Calculated properties

BaSrMnSnO6 (P3m1)
functional: r2SCAN
magnetic moment per atom: 0.30 μB per atom

β-FeB (Pnma), (001) surface, 7.9 Å film
functional: r2SCAN
magnetic moment per atom: 1.05 μB per atom

niobium manganese phosphide NbMnP (Pnma)
functional: LDA
magnetic moment per atom: 0.27 μB per atom

intermetallic Ti3VCo8Sn4 (Pm-3m)
functional: WC
remark: doubtful: the smearing may have much effect on the result
magnetic moment per atom: 0.55 μB per atom

titanium niobium oxide TiNbO4 (I-4m2), (100) surface plane, slab thickness = 5.9 Å
functional: BLYP
magnetic moment per atom: 0.06 μB per atom

half-Heusler MnPtSb
functional: r2SCAN
magnetic moment per atom: 1.39 μB per atom
expt.: saturation moment per atom 1.32 μB (C1b)

Ba4TiFeTa2O12 (I4/mmm)
functional: PBEsol
magnetic moment per atom: 0.21 μB per atom

intermetallic MnCuIn4 (I422)
functional: MS2
remark: not the ground state
magnetic moment per atom: 0.50 μB per atom

intermetallic Ni3Fe(100) (I4/mmm), slab thickness = 7.1 Å
functional: PBEsol
magnetic moment per atom: 1.24 μB per atom

intermetallic Ru2CoCuAl2(100) (Cmmm), slab thickness = 8.2 Å
functional: WC
magnetic moment per atom: 0.34 μB per atom

L12 Fe3Pd (Pm-3m), (111) surface, 4.3 Å film
functional: PBE
magnetic moment per atom: 2.17 μB per atom

L12 Fe3Pt (Pm-3m)
functional: PBE
magnetic moment per atom: 2.15 μB per atom
expt.: saturation moment per atom 2.2 μB (Cu3Au (L1_2) type, ordered, extrapolated to 0 K, magnetization)

intermetallic RuFe2Ni (P4/mmm)
functional: PBE
magnetic moment per atom: 1.68 μB per atom

CoAl, (001) film, about 12 Å thick (on the ordered crystal's own axes), with Ag for the outermost Al
functional: RPBE
magnetic moment per atom: 0.37 μB per atom

manganese iron telluride MnFeTe2 (P-3m1)
functional: PBEsol
magnetic moment per atom: 1.21 μB per atom

CoPd3 (Pm-3m), (111) surface, 8.9 Å film
functional: LDA (VWN)
magnetic moment per atom: 0.78 μB per atom